single Co adatom on the Mo(110) surface whose outermost layer is one-quarter Si by transition-state theory on r2SCAN+rVV10 (remark: not checked against measurements; functionals disagree on its spin; the added element's arrangement is assumed) -> hop frequency per pathway in the easiest direction at 25 °C 14 s⁻¹, hop frequency per pathway in the easiest direction at 100 °C 3000 s⁻¹, hop frequency per pathway in the easiest direction at 250 °C 1.3e+06 s⁻¹, hop frequency per pathway in the easiest direction at 400 °C 3.9e+07 s⁻¹